Simulation summary

Crystal; Symmetry; Case; Theory; Remark; Lowest zone-center optical phonon frequency (negative if imaginary) [cm^-1]
GdCoAl2; Cmmm; -; MACE-MPA-0 (machine-learned potential); -; 61.67
Co3IrNi4; P4/mmm; -; MACE-MPA-0 (machine-learned potential); -; 70.44
La2AgSb2O; C2/m; -; SevenNet-0 (machine-learned potential); -; 37.54
TaMoRuIr5; Pmm2; -; SevenNet-0 (machine-learned potential); -; 53.20
Ba2AgMg4Al3; P-4m2; -; HSEsol; -; -52.92
CaPbC2O6; R-3; -; DFT (PBEsol); -; 46.26
Ta6HgAu; P4/mmm; -; PET-OMAD-S (machine-learned potential); -; 30.16
NiO; Fm-3m; +1.6% biaxial strain in the (001) plane; DFT (PBEsol); "not the ground state; doubtful"; 276.4
BaSbTe2F; P21/c; -; SevenNet-l3i5+D3(BJ) (machine-learned potential); -; 17.35
Ge2Pb7C3; Cm; -; PET-MAD-S 1.6 (machine-learned potential); -; 25.61
Li2HgSiS3Se; Cm; -; MACE-MPA-0 (machine-learned potential); -; 43.46
Sr2LaInTe4; P2/m; -; PET-OMat-S (machine-learned potential); -; 40.22
LiAu2F4; Fd-3m; -; SevenNet-l3i5 (machine-learned potential); -; -154.2
Pd3Cd4; Immm; -; MACE-MPA-0 (machine-learned potential); -; 53.27
Cu2CdSiSe4; I-42m; -; DFT (PBEsol); -; 43.40
Mn2Pd3Ni3; Pmmm; -; DFT (PBEsol); -; 125.3